DFT results

Q: What does r²SCAN+D3(BJ) give for La<sub>4</sub>Se<sub>3</sub>SF<sub>4</sub> (Fmm2)?
A: The mean electron effective mass is 0.41 electron masses.

Measurements on Si0.5Ge0.5 (alloy, amorphous) find an optical gap of 1.43 eV (film, hydrogenated a-Si,Ge:H, about 50 at.% Ge, magnetron sputtered, Tauc plot).
Q: What does HSEsol give for ordered Si<sub>0.5</sub>Ge<sub>0.5</sub> (Pmma)?
A: The calculated band gap is 0.85 eV.

Q: What does HSE12s+SOC give for Zr<sub>3</sub>AuAl<sub>3</sub>Si<sub>2</sub> (P-62m)?
A: The density of states within about 0.2 eV of the Fermi level is 0.433 states/eV per atom.

Task: estimate the HSE06 result for Sc2TaZn6 (P6/mmm).
Answer: calculated band gap 0.00 eV

Q: What does PBEsol give for In<sub>2</sub>AlGaSe<sub>4</sub> (P1) (-0.8% biaxial strain parallel to (001)) (remark: doubtful)?
A: The mean electronic relative permittivity is 12.24 and the long-wavelength refractive index (mean over directions) is 3.498.

Q: What does revTPSS give for RuIrO<sub>4</sub> (Cmmm)?
A: The density of states within about 0.4 eV of the Fermi level is 0.480 states/eV per atom.

Q: What does PET-OMat-S (machine-learned potential) give for CaYZn<sub>2</sub>Ga<sub>4</sub> (Amm2)?
A: The volume is 19.5 Å³ per atom.

Task: estimate the rVV10 result for Sb<sub>3</sub>GaSe<sub>4</sub>Te<sub>2</sub> (Cm).
Answer: formation energy -0.23 eV per atom

Q: What does PET-OMAD-S (machine-learned potential) give for CdAlSbTe (R3m)?
A: The elastic constant C44 is 19.01 GPa, the Poisson's ratio (Hill average) is 0.291, the longitudinal speed of sound in a polycrystal is 3.757 km/s, the transverse speed of sound in a polycrystal is 2.039 km/s and the elastic Debye temperature is 214.7 K.

Task: estimate the HSE06 result for Y3Ru2In (P4/mmm).
Answer: elastic constant C33 127.8 GPa, elastic constant C44 47.48 GPa, Poisson's ratio (Hill average) 0.272, longitudinal speed of sound in a polycrystal 4.606 km/s, transverse speed of sound in a polycrystal 2.577 km/s and elastic Debye temperature 305.6 K

Task: estimate the HSE06 result for LuZnPO (R-3m) ([1-100] axis strained uniaxially by -1.6%).
Answer: calculated smallest direct gap 1.708 eV

Q: What does PBEsol give for K<sub>2</sub>Na<sub>2</sub>HgAs<sub>2</sub> (R-3m)?
A: The elastic constant C13 is 10.69 GPa, the elastic constant C33 is 44.23 GPa, the elastic constant C44 is 3.35 GPa and the longitudinal speed of sound in a polycrystal is 2.826 km/s.